First-principles data

At the r²SCAN level, AuAlTi2O6 in P4/mmm (remark: doubtful: the average over energy may be far from the value at the Fermi level itself, and can even change the other way) shows a DOS within ~0.2 eV of EF of 0.180 states/eV per atom.
According to r²SCAN, LaPd5Al4 in P4/mmm has a DOS within ~0.2 eV of EF of 0.335 states/eV per atom, a GH of 51.26 GPa, an aggregate Young's modulus Y (VRH) of 137.0 GPa, an elastic tensor component C11 of 168.6 GPa, an elastic tensor component C12 of 128.7 GPa and an elastic tensor component C13 of 106.1 GPa.